Simulation summary

* TiCsO6I (P312, no. 149), -1% biaxial strain in the (0001) plane: r2SCAN meta-GGA static dielectric constant 9
* CaCs2Se2 (Ibam, no. 72): HSE06 hybrid DFT calculated band gap 3.1 eV
* Ag2NaTlSe2 (P-3m1, no. 164), on the lattice of KNaAg2Se2: WC calculated band gap 0.0 eV
* ZnSr2SbAs (Cmc2_1, no. 36): DFT (PBEsol) volume 29 Å³/atom
* ZnTeO4 (P2/c, no. 13), on the lattice of ZnWO4: HSE06 hybrid DFT calculated band gap 2.9 eV
* Pb3Se4 (Pbam, no. 55): HISS (remark: doubtful: it relaxed to a cell whose proportions differ from the given one's by over 8%) volume 30 Å³/atom
* ZrTeS4 (P2/m, no. 10): rVV10 (remark: without LO-TO splitting) highest zone-center phonon frequency 302 cm-1
* AlAuHf (F-43m, no. 216): PBEsol+SOC calculated smallest direct gap 0.640 eV
* TaAlSn (Imma): DFT (PBEsol) bulk modulus 102 GPa
* Mg3CdTe4 (P-43m), -0.5% uniaxial strain along [111]: OFR2 energy relative to the unstrained cell 0.155 meV/atom, uniaxial stress, positive in tension -0.247 GPa
* ZnAuZrMg (F-43m, no. 216): r2SCAN meta-GGA lattice constant a 6.616 Å, density 8.667 g/cm³, mean distance to the nearest neighbour 2.865 Å
* AlInCuLiTe4 (I-4, no. 82), +3% uniaxial strain along [110], other dimensions held: r2SCAN meta-GGA energy relative to the unstrained cell 5.443 meV/atom, uniaxial stress, positive in tension 1.869 GPa